{"formula": "SrCaSb", "sg": "#139", "case": "Si at the Sb position, 1-in-10 replacement", "xc": "r2SCAN+rVV10", "total spin magnetic moment of the cell [μ_B]": 1, "largest on-site spin moment [μ_B]": 0.027}